Calculated properties

Calculations on orthorhombic Fe₂NiPt in #25 with LDA yield an average DOS within approximately ±0.2 eV of the Fermi level of 0.990 states/eV per atom, a mean Fermi velocity ⟨v_F⟩ of 2.674 10⁵ m/s, a spin polarisation in the vicinity of the Fermi level of -24.80 % and a maximum local spin moment of 2.524 Bohr magnetons. Calculations on orthorhombic B₂HfSc in #26 (on the lattice of HfTiB2) with r2SCAN+rVV10 yield an average DOS within approximately ±0.2 eV of the Fermi level of 0.592 states/eV per atom.